Calculated properties

ordered K0.5Na0.5 (space group Pm-3m, cubic)
functional: PET-OMAD-S (machine-learned potential)
energy of mixing from K and Na in the Im-3m structure: 21.21 meV/atom

ordered K0.75Na0.25 (space group Fm-3m, cubic)
functional: PET-OMAD-S (machine-learned potential)
energy of mixing from K and Na in the Im-3m structure: 18.21 meV/atom